Computed values

Compound  Symmetry  System  Method  Remark  Result
Zr₂Sn₂SSe₇  Cm  (100) biaxial strain, ε = -3%  PBE+D3(BJ)  -  density of states within about 0.4 eV of the Fermi energy 0.216 states/eV per atom; E_strained − E_unstrained 14.45 meV/atom; avg. in-plane stress (+ = tension) -3.263 GPa
titanium platinum silicide (TiPtSi₂)  Pm  +3% [100] uniaxial strain  PBE  -  density of states within about 0.4 eV of the Fermi energy 0.621 states/eV per atom
NiHgF3  Pm-3m  no spin  LDA  -  density of states within about 0.4 eV of the Fermi energy 0.707 states/eV per atom; E − E(FM start) 19.90 meV per Ni atom
hafnium zirconium niobium oxide (Hf₂ZrNbO₈)  Pmm2  biaxially strained by +2.4% in the (010) plane, cell otherwise fixed  PBEsol+SOC  doubtful  density of states within about 0.4 eV of the Fermi energy 0.249 states/eV per atom
hafnium molybdenum titanium oxide (HfMo₂TiO₈)  Pm  at 8 GPa  PBEsol  -  density of states within about 0.4 eV of the Fermi energy 0.366 states/eV per atom
AuCu₉Ga₂ intermetallic  P3m1  (0001) biaxial strain, ε = -0.8%  PBE  doubtful  density of states within about 0.4 eV of the Fermi energy 0.322 states/eV per atom
lithium gold antimonide (LiAuSb)  P4/nmm  -  PBEsol  -  density of states within about 0.4 eV of the Fermi energy 0.450 states/eV per atom
Ti2RuAl3  I-4m2  +1.2% biaxial strain in the (001) plane  PBE  -  density of states within about 0.4 eV of the Fermi energy 0.551 states/eV per atom; E_strained − E_unstrained 2.332 meV/atom; avg. in-plane stress (+ = tension) 1.941 GPa
Ta2TiNbO8  Imm2  on the lattice of Ta2TiVO8  PBE  -  density of states within about 0.4 eV of the Fermi energy 0.458 states/eV per atom
WVSe₃Te  P3m1  -  r2SCAN  -  density of states within about 0.4 eV of the Fermi energy 0.196 states/eV per atom; spin polarization around the Fermi energy -6.15 %; maximum spin magnetic moment on a single atom 1.117 Bohr magnetons
MnFePt intermetallic  Cm  -  PBE  -  density of states within about 0.4 eV of the Fermi energy 1.211 states/eV per atom; maximum spin magnetic moment on a single atom 2.694 Bohr magnetons
Cu₄SnSiO₈  P2/m  (001) biaxial strain, ε = -1.5%  LDA  doubtful: the average over energy may be far from the value at the Fermi level itself, and can even change the other way  density of states within about 0.4 eV of the Fermi energy 0.551 states/eV per atom
Cu₂PBr  P3m1  -  PBEsol+D3  doubtful: the k-mesh, or the interpolation on it, may be too coarse  density of states within about 0.4 eV of the Fermi energy 0.420 states/eV per atom
AlBP₂  P3m1  -  r2SCAN  -  density of states within about 0.4 eV of the Fermi energy 0.279 states/eV per atom
thallium telluride (TlTe)  I4/mcm  (100) biaxial strain, ε = +1%  r2SCAN  doubtful  density of states within about 0.4 eV of the Fermi energy 0.243 states/eV per atom
Ta₂NbCN₂  Imm2  (001) biaxial strain, ε = -1%  PBE  -  density of states within about 0.4 eV of the Fermi energy 0.237 states/eV per atom; E_strained − E_unstrained 4.446 meV/atom; avg. in-plane stress (+ = tension) -5.994 GPa
hafnium niobium carbide (HfNbC₂)  Imma  -  PBE  -  density of states within about 0.4 eV of the Fermi energy 0.305 states/eV per atom; E − E(P4/mmm ordering) -8.699 meV/atom
platinum bismuth telluride (Pt₈Bi₂Te)  P4/mmm  at 4.5 GPa  PBE  -  density of states within about 0.4 eV of the Fermi energy 0.410 states/eV per atom
hafnium nickel silicide (HfNiSi₂)  Pmm2  -  SCAN  -  density of states within about 0.4 eV of the Fermi energy 0.376 states/eV per atom
Zr2Fe3Ge  P63/mmc  +1% uniaxial strain along [0001]  PBE  -  density of states within about 0.4 eV of the Fermi energy 0.631 states/eV per atom; spin polarization around the Fermi energy -5.86 %; maximum spin magnetic moment on a single atom 1.791 Bohr magnetons; E_strained − E_unstrained 1.075 meV/atom; σ (uniaxial, tension positive) 2.259 GPa
TaCo₃ intermetallic  P3m1  at 5 GPa  PBEsol  -  density of states within about 0.4 eV of the Fermi energy 1.353 states/eV per atom; enthalpy difference with respect to the R3̄m structure 89.96 meV/atom
PtCdPb  P-43m  -  PBE  -  density of states within about 0.4 eV of the Fermi energy 0.460 states/eV per atom
NbSi7C8  P3m1  -  PW91  -  density of states within about 0.4 eV of the Fermi energy 0.129 states/eV per atom
Hf3Mo3C4Si2  P-3m1  -  r2SCAN+rVV10  -  density of states within about 0.4 eV of the Fermi energy 0.436 states/eV per atom